First-principles data

Formula  Case  Theory  Remark  Result
H interstitial close to the Si(110)/SiO2 interface  interface 1, 0.3 Å deep in Si, 1 bonded Si neighbours when charged +1, 1 when charged -1  TASK  one site in one model; the same calculation in HSE06 missed its lab check  transition level above valence band of Si (+1/-1) 0.68 eV
a Si vacancy near the interface of ZrO2/SiO2 on Si(001)  1.7 Å into the Si from interface 1, the upper (001) face of Si against SiO2, at a site bonded to 4 Si  HISS  one site in one model; a nearby site is lower; a lower state of another sort isn't counted; the defect moves or rebonds away from this site; includes a wider rearrangement of the stack; the same calculation in HSE06 missed its lab check  transition level above valence band of Si (+2/+1) 0.02 eV; transition level above valence band of Si (+1/0) 0.70 eV
Ge on Si's site near the interface of HfO2/SiO2 on Si(001)  1.2 Å into the amorphous SiO2 from interface 2, the first interface of SiO2 with HfO2, at a site bonded to 4 O  HISS  one site in one model; includes a wider rearrangement of the stack; the same calculation in HSE06 missed its lab check  transition level above valence band of Si (0/-2) 1.00 eV